{"formula": "cubic TiAl3", "case": "Pd-for-Ti substitution (Pd_Ti), 1 in 8", "xc": "r²SCAN+rVV10", "substitutional energy [eV]": 0.50}
{"formula": "Sb2SSeI2", "sg": "Pm", "case": "free-standing 2D crystal, 3 layers", "xc": "rVV10", "cleaving energy [J/m2]": 0.31}